DFT results

compound; space group; theory; formation energy per atom [eV atom⁻¹]
TeSeO4; P21; optB88-vdW; -0.97